Calculated properties

CdAg5Al10 (Cm), short dopant–dopant distance
functional: MACE-MPA-0 (machine-learned potential)
remark: doubtful: the cells may differ in a second way, such as a distortion that only some of them made, so their differences needn't come from the stated change
energy change ΔE on forming the pair from isolated defects: -0.074 eV

Ti2V13W12 (I4/mmm), short dopant–dopant distance
functional: PET-OMat-S (machine-learned potential)
energy change ΔE on forming the pair from isolated defects: -0.013 eV

Sc3Ir6Al2Ga19 (C2), short dopant–dopant distance
functional: HSE06 hybrid DFT
remark: doubtful: it includes the strain energy of another functional's geometry
energy change ΔE on forming the pair from isolated defects: -0.265 eV

Sr4Sn2PO7 (Cm), middle dopant pair
functional: DFT (PBEsol)
remark: doubtful: it relaxed to a cell whose proportions differ from the given one's by over 8%
energy change ΔE on forming the pair from isolated defects: -3.559 eV

Nb12Al13Co (Cm), short dopant–dopant distance
functional: MACE-MPA-0 (machine-learned potential)
energy change ΔE on forming the pair from isolated defects: 0.383 eV

Y2Sc2CdIn11 (Cm), dopants on mutually distant sites
functional: HSE06 hybrid DFT
remark: doubtful: it includes the strain energy of another functional's geometry
energy change ΔE on forming the pair from isolated defects: -0.105 eV

Ta6S11Br (P31m), close pair
functional: rVV10
remark: doubtful: the cells may differ in a second way, such as a distortion that only some of them made, so their differences needn't come from the stated change
energy change ΔE on forming the pair from isolated defects: 0.176 eV

Hf2Ti7MnNb2N12 (Cm), short dopant–dopant distance
functional: r2SCAN meta-GGA
remark: doubtful: the reference from which the result counts may be unsound
energy change ΔE on forming the pair from isolated defects: 0.189 eV